Computed values

1. monoclinic Ca2Mn2Si4O11(OH)4·2H2O (space group C2): r2SCAN+U site moments (Mn) 3.37 μB
2. orthorhombic Ba6SrCa2 (space group Fmmm): r2SCAN meta-GGA site moments (Ca) 0.04 μB
3. orthorhombic YAm3N4 (space group Cmmm): r2SCAN meta-GGA site moments (Y) 0.06 μB
4. rhombohedral Rb4Pu3SbTe8 (space group R-3m): r2SCAN+rVV10 site moments (Pu) 4.99 μB